DFT results

Within r2SCAN meta-GGA, a neutral Sc vacancy (next to 5 Ga and 2 Ge) in Sc4Ga3Ge [Pmm2] (32-atom cell, from the pure elements) is found to have a defect formation energy of 3.08 eV.

A neutral vacant N site (Va_N) (site 2 of 3) in AsGa6N3P2 [Pm] (24-atom cell, from the pure elements) was studied in r2SCAN+D3(BJ), where its defect formation energy equals 2.71 eV.

A neutral Si vacancy (site 2 of 3) in La2Ni3AgSi4 [P-4m2] (30-atom cell, from the pure elements) was studied in DFT (PBEsol), where its defect formation energy equals 2.63 eV.

A neutral Au-on-La antisite (Au_La) in Au3GaLa2Zn4 [P-4m2] (30-atom cell, from the pure elements) was studied in MACE-MPA-0 (machine-learned potential), where its defect formation energy equals 2.88 eV.